Q: What does DFT (PBE) give for a neutral V_{Mg} center in MgMnS2 in #6 (supercell size: 32 atoms, reference: pure elements)?
A: The energy of formation is 2.61 eV.